DFT results

[r2SCAN+rVV10] BSe (space group R-3m): interlayer sliding barrier = 1.79 meV/Å², interlayer slip barrier (harder-to-shear interface if there are two) = 1.79 meV/Å²
[r2SCAN+rVV10] indium(I) chloride (space group Cmcm): interlayer sliding barrier = 5.45 meV/Å², interlayer slip barrier (harder-to-shear interface if there are two) = 5.45 meV/Å²
[r2SCAN+rVV10] PbCdCl6 (space group P312): interlayer sliding barrier = 1.06 meV/Å², interlayer slip barrier (harder-to-shear interface if there are two) = 1.06 meV/Å²
[r2SCAN+rVV10] Nb2CSe2 (space group P-3m1): interlayer sliding barrier = 2.63 meV/Å²
[r2SCAN+rVV10] β-gold monoselenide: interlayer sliding barrier = 6.11 meV/Å²
[rev-vdW-DF2] 6R-TaS2 (space group R3m): interlayer sliding barrier = 2.51 meV/Å², interlayer slip barrier (harder-to-shear interface if there are two) = 3.32 meV/Å²
[r2SCAN+rVV10] KAg (space group R-3m): interlayer sliding barrier = 0.28 meV/Å², interlayer slip barrier (harder-to-shear interface if there are two) = 0.28 meV/Å²
[r2SCAN+D4] 3R-gallium selenide: interlayer sliding barrier = 1.07 meV/Å²